First-principles data

La,Gd-codoped polar orthorhombic (Pca2_1) Hf0.5Zr0.5O2 with La on 6.25% and Gd on 6.25% of the cation sites and compensating vacancies on 3.12% of the O sites, mechanically free, single Hf14Zr14La2Gd2O62 SQS, monodomain, long axis as 1, polarization as 3, sign of P taken from the fluorite reference
functional: DFT (LDA)
remark: not checked against measurements
C11: 348 GPa
C22: 373 GPa
C33: 374 GPa
C23: 141 GPa
C13: 135 GPa
C12: 153 GPa

wurtzite Zn0.67Mg0.33O with Ga on 4.17% of the cation sites and compensating vacancies on 2.08% of the cation sites, stress-free, one quasi-random Zn29Mg16Ga2O48 cell, single domain
functional: DFT-PBEsol
remark: not checked against measurements
C11: 188 GPa
C12: 109 GPa
C13: 95 GPa
C33: 173 GPa
C44: 39 GPa

polar Pca2₁ phase of Hf0.75Zr0.25O2 with 3.12 cat.% Ge, mechanically free, single Hf23Zr8GeO64 SQS, monodomain, long axis as 1, polarization as 3, sign of P taken from the fluorite reference
functional: DFT-r2SCAN
remark: not checked against measurements
C11: 333 GPa
C22: 398 GPa
C33: 399 GPa
C23: 131 GPa
C13: 96 GPa
C12: 126 GPa

wurtzite GaN with 8.33% Be and 8.33% Hf on the cation sublattice, single-domain, fully relaxed Ga40Be4Hf4N48 supercell, one special quasi-random structure
functional: r²SCAN+rVV10
remark: not checked against measurements
C11: 337 GPa
C12: 134 GPa
C13: 109 GPa
C33: 350 GPa
C44: 89 GPa